Calculated properties

Calculations on a 2D sheet of ordered InSe0.5S0.5 with GGA-PBEsol yield a lattice constant a of 3.920 Å and a thickness t measured between outermost atomic centres of 5.248 Å. Calculations on W3CrO12 in No. 25 with GGA-PBE yield a lattice constant a of 5.256 Å, a unit-cell parameter b of 10.52 Å, a unit cell dimension c of 4.046 Å, a D_calc of 5.904 g cm⁻³, an avg. NN distance rNN of 1.788 Å and a W–neighbour distance averaged over the 5 closest atoms of 1.880 Å. With GGA-PBE, we obtain for TiHfCN in No. 160 a lattice constant a of 3.156 Å, a unit cell dimension c of 15.41 Å, a D_calc of 9.458 g cm⁻³, an avg. NN distance rNN of 2.209 Å and a separation of the closest pair of atoms of 2.179 Å. With GGA-PBE, we obtain for a Ga-for-Si substitution (GaSi) in Si4Ge3C in No. 215 (1 in 16) a lattice constant a of 5.308 Å, an avg. dopant–NN distance of 2.156 Å and a relative variation of the volume per atom of 0.606 %. Calculations on MgZnSiO4 in No. 24 with GGA-PBEsol yield a lattice constant a of 6.514 Å, a unit-cell parameter b of 6.830 Å and a unit cell dimension c of 7.132 Å. Calculations on 1T-PtSe2 in No. 164 with PBE+D3(BJ) yield a lattice constant a of 3.772 Å, a unit cell dimension c of 4.822 Å, a D_calc of 9.869 g cm⁻³, an avg. NN distance rNN of 2.526 Å and a mean layer spacing of 4.822 Å. Experimentally, it has a = 3.724, c = 5.062 Å (trigonal, C6) and a density of 9.53 g/cm³. Calculations on HfSnO4 in No. 109 with r²SCAN yield a lattice constant a of 6.779 Å, a unit cell dimension c of 6.429 Å, a D_calc of 8.122 g cm⁻³, an avg. NN distance rNN of 2.066 Å and a separation of the closest pair of atoms of 2.065 Å. With GGA-PBE, we obtain for Si substituting for P in Al2NP in Cm (under -2.25% of biaxial strain in the (10-10) plane (on the ordered crystal's own axes), 25% Si) a lattice constant a of 6.167 Å, a unit-cell parameter b of 3.411 Å, a unit cell dimension c of 5.664 Å, an average nearest-neighbor distance at the 4-coordinate dopant site of 2.321 Å and a relative variation of the volume per atom of 0.471 %. Calculations on a Eu-for-In substitution (EuIn) in wurtzite InN in No. 186 (25% Eu) with GGA-PBE yield a lattice constant a of 3.647 Å, a unit cell dimension c of 5.888 Å, an average nearest-neighbor distance at the 4-coordinate dopant site of 2.292 Å and a relative variation of the volume per atom of 5.339 %. Calculations on a Zr-for-Ti substitution (ZrTi) in β-TiCl3 (16.7% Zr) with rev-vdW-DF2 yield a lattice constant a of 6.203 Å, a unit cell dimension c of 5.711 Å, an average nearest-neighbor distance at the 6-coordinate dopant site of 2.505 Å and a relative variation of the volume per atom of 2.220 %. With rev-vdW-DF2, we obtain for a N-for-O substitution (NO) (2-fold site) in MoO3-II (4.17% N) a lattice constant a of 3.926 Å, a unit-cell parameter b of 3.710 Å, a unit cell dimension c of 7.245 Å, an avg. dopant–NN distance of 1.802 Å and a relative variation of the volume per atom of 0.503 %. With GGA-PBEsol, we obtain for Li2GaAlO4 in No. 12 a lattice constant a of 9.682 Å, a unit-cell parameter b of 2.858 Å, a unit cell dimension c of 4.964 Å, a D_calc of 4.283 g cm⁻³, an avg. NN distance rNN of 1.976 Å and a lattice angle β of the conventional cell of 99.75 deg.